DFT results

Calculations on tetragonal AsCo2Cu2Sb (P4mm, tetragonal) with LDA yield a net magnetic moment of 0.04 μB/atom. Calculations on rhombohedral CdLa2MnO6 (R-3, rhombohedral) with PBE+U yield a net magnetic moment of 0.30 μB/atom. Calculations on La2FeAlO6 (R-3) (-4.5% uniaxial strain along [0001], other dimensions held) with GGA-PBEsol (remark: doubtful) yield a net magnetic moment of 0.10 μB/atom. Calculations on monoclinic Cu2Ni2Ru (C2/m, monoclinic) (under biaxial strain of +3% in the (100) plane) with GGA-PBE yield a net magnetic moment of 0.42 μB/atom. With vdW-DF-cx, we obtain for orthorhombic CoNaO2 (Pmmn, orthorhombic) a net magnetic moment of 0.48 μB/atom. With r²SCAN, we obtain for orthorhombic MnMoO4 (Cmmm, orthorhombic) a net magnetic moment of 0.72 μB/atom. With GGA-PBEsol, we obtain for B2 TiCo (Pm-3m) a net magnetic moment of 0.39 μB/atom. Calculations on orthorhombic HMnO2 (Pnma, orthorhombic) (starting space group: Pmc21) with r²SCAN (remark: not the ground state) yield a net magnetic moment of 1.00 μB/atom. Calculations on hexagonal CrTe4W (P-6m2, hexagonal) with r²SCAN yield a net magnetic moment of 0.36 μB/atom. Calculations on tetragonal MnNi2Si (P4_2/mmc, tetragonal) with LDA (remark: not the ground state) yield a net magnetic moment of 0.90 μB/atom. With GGA-PBE, we obtain for orthorhombic Fe10Si10Y9 (Immm, orthorhombic) a net magnetic moment of 0.00 μB/atom. With PBE+D2, we obtain for tetragonal Co8GeN (P-42m, tetragonal) a net magnetic moment of 0.87 μB/atom. With GGA-PBE, we obtain for orthorhombic Co2Pd (Immm, orthorhombic) (under biaxial strain of -3% in the (001) plane) a net magnetic moment of 1.27 μB/atom. Calculations on orthorhombic GeMn5NiSn (Amm2, orthorhombic) with GGA-PBE yield a net magnetic moment of 1.11 μB/atom. With GGA-PBEsol, we obtain for a two-dimensional (2D) nanosheet of Cl2Fe (at the lattice parameters of MgCl2) a net magnetic moment of 1.33 μB/atom. With r²SCAN, we obtain for hexagonal Cr2SbTe (P-6m2, hexagonal) (+2.4% (0001) biaxial strain, out-of-plane dimension fixed) a net magnetic moment of 1.76 μB/atom. Calculations on hexagonal Fe5Pd (P-6m2, hexagonal) with GGA-PBE (remark: doubtful) yield a net magnetic moment of 0.55 μB/atom. Calculations on orthorhombic F7Li2MgMn (Ima2, orthorhombic) with r²SCAN yield a net magnetic moment of 0.36 μB/atom. With LDA, we obtain for FeTe2 (P63/mmc) a net magnetic moment of 0.56 μB/atom. With GGA-PBE, we obtain for Re3Co3Pt2 (P-6m2) a net magnetic moment of 0.34 μB/atom. Calculations on tetragonal Bi4MnReSr2 (I-4m2, tetragonal) with GGA-PBE (remark: doubtful) yield a net magnetic moment of 0.33 μB/atom. With GGA-PBEsol, we obtain for a sheet of CoC2N2S2 (+1.5% uniaxial strain in its plane, at right angles to a shortest lattice vector) a net magnetic moment of 0.14 μB/atom. With r²SCAN, we obtain for tetragonal AlCoCuIr (I-4m2, tetragonal) a net magnetic moment of 0.55 μB/atom. Calculations on Mn2CoPd (P4/mmm) with revPBE yield a net magnetic moment of 2.27 μB/atom. Calculations on orthorhombic CrGe2Zn2 (Imm2, orthorhombic) with BLYP (remark: doubtful: it relaxed to a cell whose proportions differ from the given one's by over 8%) yield a net magnetic moment of 0.72 μB/atom. With LDA, we obtain for orthorhombic O4TiV (Cmmm, orthorhombic) a net magnetic moment of 0.17 μB/atom. Calculations on CoAg2Cu (Pmm2) (at 9 GPa) with LDA yield a net magnetic moment of 0.41 μB/atom. With r²SCAN, we obtain for hexagonal CoTa (P-6m2, hexagonal) a net magnetic moment of 0.66 μB/atom. Calculations on FeCo2Ni (P4/mmm) with LAK yield a net magnetic moment of 1.79 μB/atom. With GGA-PBE, we obtain for RuTiV2O8 (Cm) a net magnetic moment of 0.02 μB/atom. Calculations on tetragonal Fe2LiNaSb2 (P4mm, tetragonal) with GGA-PBEsol yield a net magnetic moment of 0.77 μB/atom. With GGA-PBEsol, we obtain for tetragonal F4LiV (I4_1/a, tetragonal) (FM spin arrangement) a net magnetic moment of 0.33 μB/atom.